First-principles data

compound & system & method & remark & result \\
\hline
elementary step CH3* → CH2* + H* over Ru(0001) in the presence of 6.9 preadsorbed CH3 species per nm² & 1.02 nm² cell & rev-vdW-DF2 & - & C-H bond length in the transition state (breaking bond) 1.72 Å; modulus of the imaginary harmonic frequency of the transition structure on a rigid slab 720 cm⁻¹; q_ads(TS), net Bader charge -0.40 e; change in forward activation energy on including zero-point energy -0.12 eV \\
surface reaction cyclo[CH(O)CHCHCHCHCH](ads) → cyclo[CCH(O)CHCHCHCH](ads) + H(ads) on Mo(111) & - & rev-vdW-DF2 & - & C-H bond length in the transition state (breaking bond) 1.76 Å; modulus of the imaginary harmonic frequency of the transition structure on a rigid slab 741 cm⁻¹; q_ads(TS), net Bader charge -2.03 e; change in forward activation energy on including zero-point energy -0.16 eV \\
the reaction Ni(tmeda)* → Ni(CH3N(CH3)CH2CHN(CH3)CH3)* + H* on Ni-terminated δ-Ni2Si(100) (axes b < a < c) & tmeda: tetramethylethylenediamine & rev-vdW-DF2 & the barrier may be too low, as DFT didn't follow the whole path & C-H bond length in the transition state (breaking bond) 1.58 Å; modulus of the imaginary harmonic frequency of the transition structure on a rigid slab 159 cm⁻¹; q_ads(TS), net Bader charge 0.27 e; change in forward activation energy on including zero-point energy -0.20 eV \\
surface reaction CH3CNCH(ads) + O(ads) → CH2CNCH(ads) + OH(ads) on Ir(111) & - & rev-vdW-DF2 & - & C-H bond length in the transition state (breaking bond) 1.48 Å; dTS(H-O), forming bond 1.17 Å; modulus of the imaginary harmonic frequency of the transition structure on a rigid slab 1116 cm⁻¹; q_ads(TS), net Bader charge -0.73 e; change in forward activation energy on including zero-point energy -0.13 eV \\
dissociation of cyclo[CH2CH2CHCHCH2CHCHCH]* into cyclo[CH2CHCHCHCH2CHCHCH]* and H* on the Al-terminated (001) slab of θ-CuAl2 & - & rev-vdW-DF2 & - & C-H bond length in the transition state (breaking bond) 1.60 Å; modulus of the imaginary harmonic frequency of the transition structure on a rigid slab 1027 cm⁻¹; q_ads(TS), net Bader charge -2.78 e; change in forward activation energy on including zero-point energy -0.23 eV \\
reaction Rh(cod)(Cp)* + O* → Rh(cyclo[CH2CH2CHCHCH2CHCHCH])(Cp)* + OH* on Rh(111) precovered with 5.1 O per nm² & 1.57 nm² cell, cod: 1,5-cyclooctadiene & rev-vdW-DF2 & - & C-H bond length in the transition state (breaking bond) 1.56 Å; dTS(H-O), forming bond 1.09 Å; modulus of the imaginary harmonic frequency of the transition structure on a rigid slab 514 cm⁻¹; q_ads(TS), net Bader charge -0.04 e; change in forward activation energy on including zero-point energy -0.16 eV \\
surface reaction CH3N(C)CH2(ads) + O(ads) → CH3N(C)CH(ads) + OH(ads) on Ni(111) & - & rev-vdW-DF2 & - & C-H bond length in the transition state (breaking bond) 1.39 Å; dTS(H-O), forming bond 1.26 Å; modulus of the imaginary harmonic frequency of the transition structure on a rigid slab 1561 cm⁻¹; q_ads(TS), net Bader charge -1.04 e; change in forward activation energy on including zero-point energy -0.18 eV \\
surface reaction CH2CHCH2O(ads) + O(ads) → CHCHCH2O(ads) + OH(ads) on Co(0001) & - & rev-vdW-DF2 & - & C-H bond length in the transition state (breaking bond) 1.53 Å; dTS(H-O), forming bond 1.26 Å; modulus of the imaginary harmonic frequency of the transition structure on a rigid slab 1559 cm⁻¹; q_ads(TS), net Bader charge -1.71 e; change in forward activation energy on including zero-point energy -0.14 eV \\
the reaction CHCHCHCHCHCHCCH* → CHCHCHCHCHCHCC* + H* on Cu(111) & - & rev-vdW-DF2 & - & C-H bond length in the transition state (breaking bond) 1.55 Å; modulus of the imaginary harmonic frequency of the transition structure on a rigid slab 1183 cm⁻¹; q_ads(TS), net Bader charge -1.15 e; change in forward activation energy on including zero-point energy -0.17 eV \\